crystal	symmetry	functional	bulk modulus [GPa]
Al₃IrMo₃Rh	#156	DFT-PBEsol	205